Calculated properties

a mean-field microkinetic model on r²SCAN+rVV10//rev-vdW-DF2 (worse than guessing on published processes) run on thermal ALD of HfSi on Si-terminated HfSi(210) (axes b < c < a) from HfCpCl3, then Si2H6, doses: 10 Pa for 2 s then 100 Pa for 10 s, with 5 s purges (remark: this model missed its lab check; the model has no sink for the precursor's carbon, so any that stays limits growth; no growth of HfSi, with solid SiC favoured; that may be false, as this functional puts deposition too far uphill) finished: net Hf growth per cycle (400 °C) = 0.00 atoms/nm², net Si growth per cycle (400 °C) = 0.00 atoms/nm²